Calculated properties

Q: What does r2SCAN on HSE06 geometries give for a substitutional Mg atom in carbon (C) [Fd-3m] (charge +1, spin 3/2, about Td symmetry, nucleus: C with 4 C at 1.52 to 1.55 Å, 2.31 Å from the atom with the most spin, mean of 12 alike) (remark: in a test radical the isotropic part was over 25% off the all-electron value)?
A: The isotropic HFCC for ¹³C is 10.0 MHz and the ¹³C anisotropic hyperfine parameter b (A∥ = a + 2b) is 2.00 MHz.